First-principles data

| Formula | Symmetry | Method | Remark | Heat of formation [eV atom⁻¹] |
|---|---|---|---|---|
| Ba2Rh2Zn | R-3m | AM05 | doubtful: it includes the strain energy of another functional's geometry | -0.23 |